DFT-PBE gives a face-centered cubic Al(110) slab (t_film = 9.9 Å) (remark: doubtful: it includes the strain energy of another functional's geometry) a surface formation energy of 1.02 J m-2. Experimentally, Al (Fm-3m) has a mean surface energy of 1.14 J/m² (at 23-32% of melting temperature, possibly oxidized surface, void annealing).
WC gives a rhombohedral ZnSiAsBi(11-20) slab [R3m, rhombohedral] (t_film = 8.3 Å) (remark: doubtful: it includes the strain energy of another functional's geometry) a surface formation energy of 0.58 J m-2.